Relaxed structures from a DFT study of these cases:
- HfCl4 adsorbed on a full inhibitor layer of p-toluidine (bound by toluidine → C7H8N* + ½ H2; 4.0 per nm²) on bare Cu(111)
- the reaction [C7H8N]* + HfCl4 → Cl* + [C7H8N]HfCl3 at a full inhibitor layer of p-toluidine (bound by toluidine → C7H8N* + ½ H2; 4.0 per nm²) on bare Cu(111)
- the reaction HfCl4 → HfCl3* + Cl* at a full inhibitor layer of p-toluidine (bound by toluidine → C7H8N* + ½ H2; 4.0 per nm²) on bare Cu(111)
- HfCl4 adsorbed on a full inhibitor layer of p-toluidine (bound by toluidine → C7H8N* + ½ H2; 4.0 per nm²), less one molecule per cell, on bare Cu(111)
- the reaction [C7H8N]* + HfCl4 → Cl* + [C7H8N]HfCl3 at a full inhibitor layer of p-toluidine (bound by toluidine → C7H8N* + ½ H2; 4.0 per nm²), less one molecule per cell, on bare Cu(111)
- the reaction HfCl4 → HfCl4* (between the inhibitors) at a full inhibitor layer of p-toluidine (bound by toluidine → C7H8N* + ½ H2; 4.0 per nm²), less one molecule per cell, on bare Cu(111)

They can include metastable forms and reference structures, such as a clean host or a free molecule. Learned potentials proposed many of the starting structures, and made any amorphous part.

A slab (C42Cl4Cu108H48HfN6), relaxed in r2SCAN+rVV10 with the first 54 atoms held:
209
Lattice="13.0813 0 0 -6.5407 11.3288 0 0 0 30" pbc="T T F"
Cu 2.907 0 6
Cu 7.267 0 6
Cu 11.628 0 6
Cu 0.727 1.259 6
Cu 5.087 1.259 6
Cu 9.448 1.259 6
Cu -1.454 2.518 6
Cu 2.907 2.518 6
Cu 7.267 2.518 6
Cu 0.727 3.776 6
Cu 5.087 3.776 6
Cu 9.448 3.776 6
Cu -1.454 5.035 6
Cu 2.907 5.035 6
Cu 7.267 5.035 6
Cu -3.634 6.294 6
Cu 0.727 6.294 6
Cu 5.087 6.294 6
Cu -1.454 7.553 6
Cu 2.907 7.553 6
Cu 7.267 7.553 6
Cu -3.634 8.811 6
Cu 0.727 8.811 6
Cu 5.087 8.811 6
Cu -5.814 10.07 6
Cu -1.453 10.07 6
Cu 2.907 10.07 6
Cu 1.454 0 8.056
Cu 5.814 0 8.056
Cu 10.174 0 8.056
Cu -0.727 1.259 8.056
Cu 3.634 1.259 8.056
Cu 7.994 1.259 8.056
Cu 1.454 2.518 8.056
Cu 5.814 2.518 8.056
Cu 10.174 2.518 8.056
Cu -0.727 3.776 8.056
Cu 3.634 3.776 8.056
Cu 7.994 3.776 8.056
Cu -2.907 5.035 8.056
Cu 1.454 5.035 8.056
Cu 5.814 5.035 8.056
Cu -0.727 6.294 8.056
Cu 3.634 6.294 8.056
Cu 7.994 6.294 8.056
Cu -2.907 7.553 8.056
Cu 1.454 7.553 8.056
Cu 5.814 7.553 8.056
Cu -5.087 8.811 8.056
Cu -0.727 8.811 8.056
Cu 3.634 8.811 8.056
Cu -2.907 10.07 8.056
Cu 1.454 10.07 8.056
Cu 5.814 10.07 8.056
Cu -0.017 2.511 10.02
Cu 10.891 1.202 10.122
Cu 2.233 1.251 10.115
Cu 4.356 2.493 10.132
Cu 8.737 2.503 10.149
Cu 2.18 3.768 10.084
Cu 6.529 3.756 10.072
Cu 10.88 3.765 10.101
Cu 4.331 5.02 10.109
Cu 8.707 4.992 10.085
Cu -0.041 5.066 10.117
Cu 2.155 6.246 10.139
Cu -2.197 6.256 10.063
Cu 6.558 6.306 10.12
Cu 0.006 7.549 10.087
Cu 4.362 7.531 10.063
Cu 8.699 7.57 10.086
Cu -2.222 8.81 10.094
Cu 2.169 8.795 10.114
Cu 6.565 8.803 10.117
Cu 0.024 10.034 10.132
Cu 4.36 10.06 10.121
Cu -2.172 11.319 10.112
Cu 2.173 11.31 10.085
Cu 6.533 11.314 10.067
Cu 6.52 1.228 10.151
Cu -4.348 10.086 10.183
Cu 0.769 1.343 11.972
Cu 11.638 2.465 12.048
Cu 0.61 3.781 11.998
Cu 9.397 6.274 11.995
Cu -1.543 7.5 12.004
Cu 9.454 1.239 12.146
Cu 7.261 2.512 12.13
Cu 5.131 3.777 12.097
Cu 7.256 4.995 12.107
Cu 5.102 6.26 12.116
Cu 2.961 7.503 12.069
Cu 5.087 8.736 12.081
Cu -1.436 9.994 12.074
Cu 2.929 9.99 12.135
Cu -5.837 10.135 12.119
Cu 0.724 11.29 12.149
Cu 2.877 2.618 12.18
Cu -1.517 4.994 12.241
Cu 0.665 6.256 12.227
Cu 0.736 8.727 12.243
Cu 5.1 11.294 12.249
Cu 5.105 1.262 12.268
Cu 9.433 3.748 12.277
Cu 2.913 5.048 12.27
Cu 7.242 7.486 12.276
Cu -3.612 8.777 12.273
Cu -3.576 11.319 12.279
N 2.482 3.834 13.822
N 0.378 7.478 13.809
N 8.288 8.237 13.785
N 6.395 11.027 13.769
H 0.464 0.516 13.867
N 3.983 0.784 13.87
H 1.467 3.814 13.949
N 10.346 4.524 13.968
H -0.611 7.556 14.049
H -5.261 9.112 14.029
Cl 2.357 11.2 14.038
H -0.475 10.404 14.105
H 3.39 1.562 14.155
H 11.054 1.918 14.221
H -3.126 5.429 14.233
H 3.054 7.362 14.203
H 5.071 4.09 14.545
H 4.409 9.578 14.931
C 1.054 7.241 15.012
C 4.542 0.266 15.051
C 11.161 2.53 15.117
C 3.009 3.841 15.12
C 10.76 3.904 15.081
C 2.446 7.224 15.101
C 8.599 7.681 15.061
C 6.363 10.475 15.064
C -0.918 10.713 15.054
H 6.839 6.458 15.166
Cl 7.687 2.803 15.311
H -2.66 8.798 15.271
C 4.378 3.967 15.378
H -4.756 11.218 15.527
C 5.267 9.769 15.566
C 7.701 6.832 15.713
C -3.364 8.137 15.768
C -5.635 10.719 15.924
H 1.075 3.656 16.047
C 2.148 3.713 16.221
H -0.756 7.017 16.151
C 0.329 7.024 16.195
H 0.523 9.622 16.189
C -0.346 10.267 16.237
C 4.047 0.671 16.302
H 11.96 0.903 16.255
H 3.231 1.383 16.345
C 11.678 1.948 16.278
C 3.082 7.04 16.316
H 4.165 6.999 16.336
C -2.37 4.544 16.358
H -2.8 5.536 16.425
C 4.854 3.94 16.679
H 5.921 4.026 16.849
Hf 9.288 2.43 16.944
C 5.238 9.417 16.909
C 7.858 6.551 17.067
C -3.213 7.845 17.117
H 4.347 8.942 17.3
C -5.67 10.336 17.253
C 0.973 6.887 17.413
C 4.604 0.202 17.479
C -1.322 2.646 17.504
C 2.641 3.687 17.518
C -1.824 3.962 17.505
C 2.366 6.915 17.506
C -0.85 10.654 17.478
Cl 9.24 0.21 17.597
H 7.119 5.933 17.568
H -2.363 8.261 17.65
C 4.006 3.784 17.776
C 8.921 7.079 17.801
C 6.292 9.694 17.78
H -4.808 10.541 17.882
H 1.945 3.606 18.349
H 0.379 6.763 18.316
H 4.191 0.544 18.425
H -1.853 4.522 18.432
H 0.35 1.927 18.613
H 0.577 9.477 18.57
C -0.736 1.997 18.719
H 4.125 6.623 18.7
H 11.973 0.977 18.833
C 3.065 6.845 18.83
C -0.248 10.163 18.762
Cl 8.351 3.391 18.857
C 4.565 3.692 19.165
C 6.217 9.283 19.22
H 5.13 2.764 19.298
C 9.039 6.866 19.283
H 6.38 8.206 19.333
H 5.258 4.511 19.377
H 2.99 7.799 19.366
H -0.99 9.638 19.374
H 0.136 10.991 19.364
H 2.637 6.076 19.477
H -0.965 2.566 19.62
H -3.083 6.418 19.557
H 5.234 9.502 19.644
H 8.252 6.211 19.657
H -4.11 7.819 19.815
H 6.971 9.794 19.821
H 3.775 3.717 19.917

A slab (C42Cl4Cu108H48HfN6), relaxed in r2SCAN+rVV10 with the first 54 atoms held:
209
Lattice="13.0813 0 0 -6.5407 11.3288 0 0 0 30" pbc="T T F"
Cu 2.907 0 6
Cu 7.267 0 6
Cu 11.628 0 6
Cu 0.727 1.259 6
Cu 5.087 1.259 6
Cu 9.448 1.259 6
Cu -1.454 2.518 6
Cu 2.907 2.518 6
Cu 7.267 2.518 6
Cu 0.727 3.776 6
Cu 5.087 3.776 6
Cu 9.448 3.776 6
Cu -1.454 5.035 6
Cu 2.907 5.035 6
Cu 7.267 5.035 6
Cu -3.634 6.294 6
Cu 0.727 6.294 6
Cu 5.087 6.294 6
Cu -1.454 7.553 6
Cu 2.907 7.553 6
Cu 7.267 7.553 6
Cu -3.634 8.811 6
Cu 0.727 8.811 6
Cu 5.087 8.811 6
Cu -5.814 10.07 6
Cu -1.453 10.07 6
Cu 2.907 10.07 6
Cu 1.454 0 8.056
Cu 5.814 0 8.056
Cu 10.174 0 8.056
Cu -0.727 1.259 8.056
Cu 3.634 1.259 8.056
Cu 7.994 1.259 8.056
Cu 1.454 2.518 8.056
Cu 5.814 2.518 8.056
Cu 10.174 2.518 8.056
Cu -0.727 3.776 8.056
Cu 3.634 3.776 8.056
Cu 7.994 3.776 8.056
Cu -2.907 5.035 8.056
Cu 1.454 5.035 8.056
Cu 5.814 5.035 8.056
Cu -0.727 6.294 8.056
Cu 3.634 6.294 8.056
Cu 7.994 6.294 8.056
Cu -2.907 7.553 8.056
Cu 1.454 7.553 8.056
Cu 5.814 7.553 8.056
Cu -5.087 8.811 8.056
Cu -0.727 8.811 8.056
Cu 3.634 8.811 8.056
Cu -2.907 10.07 8.056
Cu 1.454 10.07 8.056
Cu 5.814 10.07 8.056
Cu -0.019 2.499 10.023
Cu 6.513 1.229 10.148
Cu 10.892 1.199 10.126
Cu 2.214 1.252 10.115
Cu 4.349 2.489 10.131
Cu 8.735 2.512 10.144
Cu 2.176 3.769 10.078
Cu 6.533 3.751 10.072
Cu 10.88 3.755 10.091
Cu 4.326 5.014 10.108
Cu 8.726 5.025 10.146
Cu -0.044 5.065 10.107
Cu -2.223 6.246 10.073
Cu 2.162 6.246 10.136
Cu 6.532 6.27 10.064
Cu 0.022 7.548 10.062
Cu 4.356 7.532 10.065
Cu 8.704 7.55 10.082
Cu -2.226 8.814 10.06
Cu 2.175 8.8 10.113
Cu 6.547 8.815 10.093
Cu 0.024 10.034 10.127
Cu 4.358 10.067 10.126
Cu -2.186 11.322 10.101
Cu 2.17 11.316 10.081
Cu 6.535 11.302 10.09
Cu -4.368 10.082 10.199
Cu -1.481 7.514 11.921
Cu 0.744 1.315 11.998
Cu 0.606 3.764 11.983
Cu -1.444 10.001 12.047
Cu 9.465 1.244 12.142
Cu 7.257 2.525 12.128
Cu 11.632 2.462 12.058
Cu 5.121 3.771 12.095
Cu 7.239 5.019 12.095
Cu 5.083 6.257 12.115
Cu 2.956 7.507 12.082
Cu 7.185 7.517 12.074
Cu 5.064 8.743 12.096
Cu 2.931 10.015 12.138
Cu 0.715 11.298 12.139
Cu 2.853 2.607 12.171
Cu -1.503 4.983 12.2
Cu 0.683 6.246 12.204
Cu 9.378 6.367 12.16
Cu 0.755 8.729 12.244
Cu -3.696 8.823 12.213
Cu 7.235 10.014 12.224
Cu 5.088 1.256 12.266
Cu 9.438 3.767 12.271
Cu 2.919 5.041 12.275
Cu -3.609 11.319 12.261
Cu 5.144 11.304 12.273
N 2.404 3.825 13.799
N 0.405 7.443 13.799
N -3.465 7.569 13.818
N 6.429 10.94 13.823
N 3.957 0.743 13.85
H 1.384 3.845 13.887
H 0.604 0.326 13.969
N 10.363 4.502 13.968
H -0.592 7.518 13.991
H -2.541 7.942 14.032
Cl 2.224 11.272 14.027
H -0.511 10.346 14.059
H 3.388 1.525 14.166
H -3.034 5.453 14.164
H 7.284 6.312 14.344
H 10.937 1.883 14.359
H 3.043 7.295 14.42
H 4.241 9.572 14.604
H 4.936 4.042 14.679
C 4.447 0.123 15.013
C 0.984 7.112 15.033
C -1.014 10.569 15.001
C 2.858 3.718 15.12
C 10.641 3.902 15.129
C -4.134 7.487 15.05
C 6.139 10.45 15.106
C 10.976 2.514 15.246
Cl 7.502 2.956 15.154
C 7.754 6.776 15.211
C 2.362 7.091 15.247
C 4.935 9.805 15.404
C 4.209 3.835 15.462
H 0.88 3.412 15.912
H -5.081 11.121 15.944
H -0.927 6.813 15.976
C 0.15 6.811 16.123
H -2.651 8.655 16.091
H 0.392 9.42 16.124
C 1.938 3.481 16.154
C -3.555 8.062 16.194
C -0.488 10.049 16.176
C -6.054 10.696 16.163
C 3.894 0.438 16.264
H 3.081 1.152 16.315
C -2.585 4.588 16.381
H -2.999 5.593 16.384
H 11.598 0.895 16.497
C 11.36 1.951 16.463
C 7.182 6.627 16.469
C 2.875 6.827 16.509
H 6.257 6.065 16.559
H 3.951 6.814 16.642
C 4.582 9.56 16.721
C 4.612 3.707 16.781
Hf 8.952 2.569 16.923
H 3.607 9.138 16.926
H 5.664 3.795 17.022
C 0.672 6.582 17.383
C -4.126 7.891 17.442
C -1.049 10.348 17.417
C -2.143 11.215 17.43
C 2.357 3.365 17.47
C 6.673 10.419 17.476
Cl 8.722 0.379 17.623
C -2.151 4.03 17.583
C 2.049 6.607 17.61
C 7.774 7.164 17.611
C 11.367 2.693 17.67
C 3.704 3.463 17.813
C 5.424 9.883 17.788
H 1.618 3.203 18.249
H -0.004 6.393 18.213
H -3.653 8.356 18.303
H -5.699 10.639 18.27
H 3.938 0.157 18.377
H -2.24 4.62 18.488
H 0.399 9.181 18.492
C -0.485 9.787 18.69
Cl 7.959 3.616 18.756
H 6.177 6.549 18.913
H -0.184 2.04 19.012
C 11.806 2.08 18.963
H 3.668 6.182 18.957
C 2.608 6.438 18.99
C 7.173 6.992 18.973
H 11.446 1.055 19.051
C 4.18 3.285 19.224
H -1.215 9.154 19.206
C 4.969 9.666 19.202
H 4.675 2.317 19.353
H 4.75 8.614 19.397
H 4.046 10.218 19.408
H -0.203 10.584 19.383
H 4.913 4.046 19.5
H 2.092 5.649 19.541
H 7.087 7.952 19.486
H 7.785 6.341 19.602
H 2.505 7.36 19.573
H 11.445 2.657 19.814
H 3.353 3.336 19.935
H 5.724 9.989 19.921

A slab (C42Cl4Cu108H48HfN6), relaxed in r2SCAN+rVV10 with the first 54 atoms held:
209
Lattice="13.0813 0 0 -6.5407 11.3288 0 0 0 30" pbc="T T F"
Cu 2.907 0 6
Cu 7.267 0 6
Cu 11.628 0 6
Cu 0.727 1.259 6
Cu 5.087 1.259 6
Cu 9.448 1.259 6
Cu -1.454 2.518 6
Cu 2.907 2.518 6
Cu 7.267 2.518 6
Cu 0.727 3.776 6
Cu 5.087 3.776 6
Cu 9.448 3.776 6
Cu -1.454 5.035 6
Cu 2.907 5.035 6
Cu 7.267 5.035 6
Cu -3.634 6.294 6
Cu 0.727 6.294 6
Cu 5.087 6.294 6
Cu -1.454 7.553 6
Cu 2.907 7.553 6
Cu 7.267 7.553 6
Cu -3.634 8.811 6
Cu 0.727 8.811 6
Cu 5.087 8.811 6
Cu -5.814 10.07 6
Cu -1.453 10.07 6
Cu 2.907 10.07 6
Cu 1.454 0 8.056
Cu 5.814 0 8.056
Cu 10.174 0 8.056
Cu -0.727 1.259 8.056
Cu 3.634 1.259 8.056
Cu 7.994 1.259 8.056
Cu 1.454 2.518 8.056
Cu 5.814 2.518 8.056
Cu 10.174 2.518 8.056
Cu -0.727 3.776 8.056
Cu 3.634 3.776 8.056
Cu 7.994 3.776 8.056
Cu -2.907 5.035 8.056
Cu 1.454 5.035 8.056
Cu 5.814 5.035 8.056
Cu -0.727 6.294 8.056
Cu 3.634 6.294 8.056
Cu 7.994 6.294 8.056
Cu -2.907 7.553 8.056
Cu 1.454 7.553 8.056
Cu 5.814 7.553 8.056
Cu -5.087 8.811 8.056
Cu -0.727 8.811 8.056
Cu 3.634 8.811 8.056
Cu -2.907 10.07 8.056
Cu 1.454 10.07 8.056
Cu 5.814 10.07 8.056
Cu -0.015 2.503 10.022
Cu -2.194 8.817 10.048
Cu 10.893 1.199 10.123
Cu 2.231 1.259 10.118
Cu 4.361 2.495 10.133
Cu 2.178 3.768 10.084
Cu 6.548 3.789 10.118
Cu 10.881 3.764 10.099
Cu 4.325 5.01 10.095
Cu 8.7 4.992 10.12
Cu -0.043 5.063 10.118
Cu 2.15 6.246 10.139
Cu -2.199 6.255 10.062
Cu 6.548 6.279 10.106
Cu 0.008 7.549 10.088
Cu 4.355 7.543 10.052
Cu 8.681 7.559 10.066
Cu 2.164 8.801 10.111
Cu 6.565 8.792 10.141
Cu 0.024 10.042 10.139
Cu 4.355 10.062 10.117
Cu -2.174 11.326 10.116
Cu 2.168 11.316 10.084
Cu 6.529 11.302 10.085
Cu 6.52 1.242 10.153
Cu 8.738 2.503 10.15
Cu -4.369 10.112 10.151
Cu 0.768 1.316 11.98
Cu 11.644 2.455 12.046
Cu 0.606 3.772 11.994
Cu 5.028 6.272 12.038
Cu 9.417 6.33 11.997
Cu -1.553 7.527 11.997
Cu 9.461 1.238 12.147
Cu 7.264 2.534 12.139
Cu 5.127 3.788 12.097
Cu 2.928 7.515 12.068
Cu 5.063 8.746 12.083
Cu -3.645 8.812 12.071
Cu -1.445 10 12.077
Cu 2.918 10 12.133
Cu 2.871 2.608 12.181
Cu -1.519 4.997 12.241
Cu 0.647 6.261 12.227
Cu -5.787 10.05 12.214
Cu 0.72 11.306 12.153
Cu 5.122 11.275 12.244
Cu 5.1 1.267 12.281
Cu 9.454 3.747 12.264
Cu 2.895 5.043 12.272
Cu 7.283 5.048 12.269
Cu 7.228 7.539 12.25
Cu 0.726 8.735 12.251
Cu -3.584 11.305 12.286
N 2.451 3.817 13.814
N 0.362 7.478 13.818
N 6.388 10.976 13.77
H 0.457 0.462 13.884
N 3.982 0.746 13.878
H 1.434 3.827 13.922
N 7.17 6.465 13.918
N 10.35 4.501 13.974
Cl 2.355 11.212 14.043
H -0.624 7.569 14.06
H -3.695 7.994 14.131
H -0.479 10.358 14.119
H 3.387 1.519 14.171
H 11.097 1.904 14.221
H 9.952 5.403 14.238
H 6.247 6.143 14.203
H 3.032 7.359 14.208
H 5.029 3.886 14.615
H 4.391 9.52 14.917
C 1.036 7.208 15.016
C 4.512 0.195 15.057
C 11.146 2.502 15.131
C 2.941 3.767 15.125
C 10.721 3.869 15.095
C 7.876 6.776 15.08
C 2.428 7.189 15.103
C -4.05 7.577 15.075
C 6.354 10.399 15.053
C -0.941 10.649 15.065
Cl 7.618 2.779 15.24
C 4.307 3.807 15.427
H -4.76 11.114 15.511
C 5.251 9.704 15.554
C -5.645 10.635 15.913
H 0.973 3.654 15.988
C 2.04 3.653 16.196
H -0.773 6.947 16.153
C 0.313 6.958 16.195
C -3.394 7.921 16.247
H -2.535 8.585 16.195
H 0.507 9.574 16.206
C 3.988 0.568 16.305
H 11.932 0.871 16.272
H 3.155 1.261 16.345
C 11.622 1.91 16.303
C 7.427 6.33 16.336
H 4.151 6.934 16.33
C 3.068 6.969 16.311
C -0.372 10.206 16.251
C -2.475 4.49 16.38
H -2.924 5.474 16.447
H 6.533 5.716 16.384
C 4.739 3.714 16.741
Hf 9.191 2.344 16.891
H 5.803 3.708 16.948
C 5.214 9.357 16.899
C -5.692 10.27 17.246
H 4.319 8.887 17.289
C 0.962 6.789 17.408
C 4.539 0.098 17.485
Cl 9.181 0.124 17.54
C -1.46 2.583 17.545
C 2.489 3.575 17.505
C -1.978 3.896 17.541
C 8.093 6.669 17.503
C 2.354 6.811 17.498
C -3.843 7.468 17.49
C -0.891 10.581 17.491
C 3.848 3.59 17.808
C 6.263 9.638 17.773
H -4.836 10.482 17.879
H 1.764 3.512 18.311
H 0.371 6.635 18.308
H 4.107 0.421 18.429
H 7.714 6.298 18.45
H -2.067 4.439 18.475
H 0.436 9.319 18.618
H 12.018 0.841 18.722
H 4.113 6.466 18.678
H -2.056 7.758 18.656
C -0.946 1.922 18.787
Cl 8.186 3.273 18.786
C 3.058 6.706 18.817
C -3.139 7.862 18.754
C -0.26 10.143 18.78
H 0.12 2.127 18.911
H -3.325 8.913 18.999
C 4.356 3.452 19.213
C 6.181 9.252 19.22
H 0.303 10.961 19.24
H 4.989 2.565 19.315
H 6.219 8.165 19.343
H 3.003 7.652 19.369
H 4.969 4.308 19.508
H 2.618 5.934 19.453
H -1.013 9.824 19.504
H -3.474 7.259 19.6
H 11.614 2.285 19.674
H 5.243 9.588 19.671
H 7.007 9.677 19.793
H 3.534 3.367 19.926

A slab (C42Cu108H48N6), relaxed in r2SCAN+rVV10 with the first 54 atoms held:
204
Lattice="13.0813 0 0 -6.5407 11.3288 0 0 0 27.5" pbc="T T F"
Cu 2.907 0 6
Cu 7.267 0 6
Cu 11.628 0 6
Cu 0.727 1.259 6
Cu 5.087 1.259 6
Cu 9.448 1.259 6
Cu -1.454 2.518 6
Cu 2.907 2.518 6
Cu 7.267 2.518 6
Cu 0.727 3.776 6
Cu 5.087 3.776 6
Cu 9.448 3.776 6
Cu -1.454 5.035 6
Cu 2.907 5.035 6
Cu 7.267 5.035 6
Cu -3.634 6.294 6
Cu 0.727 6.294 6
Cu 5.087 6.294 6
Cu -1.454 7.553 6
Cu 2.907 7.553 6
Cu 7.267 7.553 6
Cu -3.634 8.811 6
Cu 0.727 8.811 6
Cu 5.087 8.811 6
Cu -5.814 10.07 6
Cu -1.453 10.07 6
Cu 2.907 10.07 6
Cu 1.454 0 8.055
Cu 5.814 0 8.055
Cu 10.174 0 8.055
Cu -0.727 1.259 8.055
Cu 3.634 1.259 8.055
Cu 7.994 1.259 8.055
Cu 1.454 2.518 8.055
Cu 5.814 2.518 8.055
Cu 10.174 2.518 8.055
Cu -0.727 3.776 8.055
Cu 3.634 3.776 8.055
Cu 7.994 3.776 8.055
Cu -2.907 5.035 8.055
Cu 1.454 5.035 8.055
Cu 5.814 5.035 8.055
Cu -0.727 6.294 8.055
Cu 3.634 6.294 8.055
Cu 7.994 6.294 8.055
Cu -2.907 7.553 8.055
Cu 1.454 7.553 8.055
Cu 5.814 7.553 8.055
Cu -5.087 8.811 8.055
Cu -0.727 8.811 8.055
Cu 3.634 8.811 8.055
Cu -2.907 10.07 8.055
Cu 1.454 10.07 8.055
Cu 5.814 10.07 8.055
Cu -2.197 8.798 10.046
Cu 4.374 0.004 10.089
Cu 6.529 1.236 10.117
Cu 10.899 1.237 10.106
Cu 2.171 1.252 10.062
Cu -0.032 2.494 10.093
Cu 4.377 2.477 10.133
Cu 8.718 2.545 10.103
Cu 2.192 3.776 10.095
Cu 6.521 3.771 10.062
Cu -0.011 5.02 10.06
Cu 4.34 5.03 10.104
Cu 8.719 5.018 10.106
Cu -2.215 6.258 10.084
Cu 2.182 6.285 10.101
Cu 6.532 6.332 10.11
Cu 4.324 7.544 10.096
Cu 8.701 7.511 10.149
Cu 0.002 7.562 10.077
Cu 6.54 8.8 10.105
Cu 0.025 10.043 10.123
Cu -4.388 10.058 10.094
Cu 4.346 10.102 10.112
Cu 2.136 11.311 10.111
Cu 10.884 3.723 10.154
Cu 2.168 8.767 10.18
Cu 6.521 11.287 10.152
Cu 9.359 1.272 12.037
Cu 7.182 5.055 12.041
Cu 0.663 6.274 12.037
Cu -1.493 7.51 12.032
Cu 5.004 8.83 12.034
Cu -1.497 10.01 12.021
Cu 2.921 0 12.071
Cu 0.781 1.257 12.068
Cu 2.915 2.507 12.105
Cu 7.245 2.579 12.074
Cu 0.722 3.739 12.069
Cu 5.064 3.787 12.114
Cu -1.413 5.006 12.082
Cu 5.104 6.308 12.113
Cu -3.599 8.804 12.07
Cu 2.872 10.081 12.127
Cu 7.217 0.018 12.236
Cu 11.613 2.472 12.243
Cu 2.845 4.988 12.189
Cu 9.433 6.269 12.226
Cu -5.809 10.065 12.22
Cu 5.065 1.294 12.311
Cu 9.424 3.783 12.288
Cu 2.917 7.527 12.297
Cu 7.249 7.571 12.299
Cu 0.672 8.782 12.266
Cu 5.065 11.323 12.292
N 5.982 0.424 13.847
N 2.787 6.178 13.769
N 11.478 1.236 13.877
N 9.315 5.056 13.859
N 7.167 8.875 13.852
H 1.087 0.845 13.963
H -1.203 4.224 13.978
H -3.28 8.256 13.979
H 7.302 2.774 14.144
N 0.548 8.488 14.146
H 2.447 10.373 14.113
H -1.06 10.909 14.124
H 10.521 1.284 14.223
H 8.369 5.174 14.219
H 1.864 6.204 14.199
H 6.217 8.98 14.201
H -0.139 7.809 14.463
H 4.815 7.616 14.649
C 3.729 5.79 14.761
C 0.637 1.242 14.882
C -1.544 4.786 14.856
C -2.877 5.199 14.935
C -3.684 8.765 14.864
C -5.052 9.041 14.944
C 6.616 0.909 14.995
C -0.75 1.39 14.979
C 7.345 2.101 15.005
C 2.485 9.7 14.977
H 2.832 3.871 15.125
C 4.778 6.638 15.115
C 1.471 8.736 15.129
C 3.62 4.558 15.419
H 2.547 1.317 15.83
H 0.348 4.555 15.823
H -1.783 8.722 15.834
H 4.197 10.678 15.8
C -0.668 4.93 15.921
C -2.833 8.985 15.935
C 1.478 1.467 15.959
C 3.439 9.916 15.959
C 8.097 2.474 16.11
H 8.673 3.392 16.073
C 5.673 6.285 16.12
C 6.584 0.167 16.187
C 11.819 1.705 16.248
C -3.297 5.756 16.153
H 8.766 6.125 16.238
C 7.545 9.496 16.179
H -0.528 10.575 16.214
H 6.488 9.726 16.278
H 10.746 1.815 16.368
C 4.511 4.217 16.425
H 6.456 6.986 16.4
C 1.446 8.041 16.357
H 0.666 7.304 16.516
C 5.542 5.08 16.81
H 4.414 3.255 16.92
C -1.092 5.463 17.136
C 0.969 1.811 17.211
C -2.426 5.875 17.224
C 3.423 9.207 17.16
C -3.31 9.456 17.157
C 7.319 0.555 17.293
C 8.116 1.703 17.271
C -0.419 1.901 17.332
C 2.394 8.276 17.337
C -4.685 9.688 17.257
H 7.478 4.956 17.765
C 6.426 4.751 17.976
H 0.872 5.421 18.01
H -2.789 6.314 18.149
H 4.962 10.391 18.087
H 9.541 2.988 18.24
H 6.34 3.699 18.248
H 5.239 8.65 18.178
H -1.478 9.083 18.216
C 4.465 9.426 18.216
H -5.101 10.045 18.194
H 0.76 11.26 18.182
H 2.785 1.451 18.302
H -0.856 2.147 18.295
C -0.169 5.536 18.317
H 2.343 7.711 18.264
C -2.383 9.686 18.314
C 1.882 2.062 18.374
H 2.203 3.109 18.411
H -2.066 10.732 18.372
C 8.948 2.096 18.456
H 9.634 1.292 18.74
H 6.149 5.351 18.849
H -0.266 6.488 18.846
H -0.388 4.742 19.038
H 4.03 9.396 19.217
H 1.392 1.837 19.324
H 8.327 2.312 19.331
H -2.861 9.437 19.263
